Compound  Space group  Functional  Remark  E_f [eV/atom]
orthorhombic CdSnAsSb  I212121  vdW-DF-cx  doubtful: it includes the strain energy of another functional's geometry  0.01
tetragonal NbVCrCo  I4/mmm  PET-OMat-S (machine-learned potential)  -  -0.02